formula & system & method & remark & switching barrier [meV per formula unit] & energy of the reversed state relative to the start, with the dopants left in place [meV per formula unit] & spontaneous polarization (half the charge switched along c) [μC/cm²] \\
\hline
polar Pca2₁ phase of Hf$_{0.5}$Zr$_{0.5}$O$_{2}$ with 3.12 cat.% Sr and 6.25 cat.% Ta & no applied stress, Zr$_{15}$Hf$_{14}$Ta$_{2}$SrO$_{64}$ quasirandom supercell (one configuration), homogeneous reversal via polar-spacer layer interchange & r2SCAN & not checked against measurements & 52.3 & 0.2 & 51.7 \\